Computed values

strained cells' levels (r2SCAN, without spin-orbit coupling) run on ordered Mg₀.₂₅Zn₀.₇₅O (Cm) finished: hole deformation potential Ξ_h = 1.3 eV
HSE run on F₂Sr₂Te (I4/mmm) finished: calculated electronic band gap = 3.11 eV